First-principles data

lithium silver tantalum telluride LiAgTa₂Te₆ (space group C2/m), (0 1 0)-oriented surface, 3.7 Å thin film / GGA-PBE / ionization energy 4.88 eV